DFT results

CuFeIrS4 [Imma] | r²SCAN | principal EFG component Vzz at the Cu site: -1.05 ×10²¹ V/m² | quadrupole asymmetry parameter for copper: 0.38 | size of the Cu NMR quadrupolar coupling CQ: 5.60 MHz | highest nuclear quadrupole resonance frequency of copper: 2.87 MHz | principal EFG component Vzz at the Fe site: -10.5 ×10²¹ V/m² | quadrupole asymmetry parameter for iron: 0.82
Pt3Se4 [Fd-3m] | r²SCAN | shortest Pt–Se distance: 2.46 angstrom
CoNiPd2As2 [Ibam] | r²SCAN | shortest Co–As distance: 2.31 angstrom | shortest Ni–As distance: 2.36 angstrom | shortest Pd–As distance: 2.45 angstrom
TiPtZnAl [F-43m] | r²SCAN | number of 3d electrons per titanium atom in filled states: 3.1 | occupied Ti 3d band centre relative to EF: -2.70 eV | number of 5d electrons per platinum atom in filled states: 9.0 | occupied Pt 5d band centre relative to EF: -4.68 eV | number of 3d electrons per zinc atom in filled states: 9.9 | occupied Zn 3d band centre relative to EF: -8.37 eV